Calculated properties

Y-Pd-Co compound Y2Pd2Co (Immm), pressurized to 15 GPa
functional: DFT (LDA)
average DOS within approximately ±0.2 eV of the Fermi level: 0.857 states/eV per atom

Co-Pb compound Co5Pb (Cmmm)
functional: MS2
average DOS within approximately ±0.2 eV of the Fermi level: 0.708 states/eV per atom
near-EF spin polarization: -41.77 %
largest local magnetic moment (spin contribution): 1.657 μ_B